DFT results

| Formula | Symmetry | Method | Result |
|---|---|---|---|
| NdRu4P12 | Im-3 | r2SCAN | mean Bader basin volume (Nd) 17.9 Å³; mean Bader basin volume (Ru) 15.0 Å³; mean Bader basin volume (P) 15.4 Å³ |
| In6WO12 | R-3 | r2SCAN | mean Bader basin volume (In) 11.8 Å³; mean Bader basin volume (W) 8.7 Å³; mean Bader basin volume (O) 12.9 Å³ |
| RbCeCdSe3 | Cmcm | r²SCAN+rVV10 | mean Bader basin volume (Rb) 29.0 Å³; mean Bader basin volume (Ce) 21.2 Å³; mean Bader basin volume (Cd) 20.5 Å³; mean Bader basin volume (Se) 38.7 Å³ |
| SrAgF4 | I4/mcm | r2SCAN | mean Bader basin volume (Ag) 16.4 Å³; mean Bader basin volume (Sr) 16.1 Å³; mean Bader basin volume (F) 14.7 Å³ |
| NaGe3As3 | Pmc21 | r²SCAN+rVV10 | mean Bader basin volume (Na) 10.4 Å³; mean Bader basin volume (Ge) 22.2 Å³; mean Bader basin volume (As) 30.7 Å³ |
| Y5AsSe5 | C2/m | r²SCAN+rVV10 | mean Bader basin volume (Y) 15.5 Å³; mean Bader basin volume (As) 33.0 Å³; mean Bader basin volume (Se) 34.4 Å³ |
| In2Po3 | Imm2 | r²SCAN+rVV10 | mean Bader basin volume (In) 27.3 Å³; mean Bader basin volume (Po) 45.8 Å³ |
| Cs4SrSn3Se9 | R3 | r²SCAN+rVV10 | mean Bader basin volume (Cs) 39.1 Å³; mean Bader basin volume (Sr) 20.0 Å³; mean Bader basin volume (Sn) 21.3 Å³; mean Bader basin volume (Se) 39.2 Å³ |